Calculated properties

HgNa₂SSe₃Sn (Cm) was studied in LDA (remark: doubtful), where its direction-averaged hole mass mh (harmonic mean) equals 1.358 m0.
Within PET-OMat-S (machine-learned potential), Ba₂InSr (P4/mmm) is found to have a c44 of 8.61 GPa, a VRH Poisson's ratio of 0.249, a polycrystalline longitudinal sound velocity of 2.513 km/s, a polycrystalline shear wave velocity of 1.452 km/s and a Debye temperature ΘD from the average sound velocity of 130.5 K.
Within r2SCAN, In₂TaTi₃ (P4/mmm) (at 10 GPa) is found to have a minimum optical phonon frequency ω_min at the Γ point (imaginary modes negative) of 107.3 cm^-1.
Within HSE06, BiInO₆SbSc (R3) is found to have a calculated band-gap energy of 4.27 eV.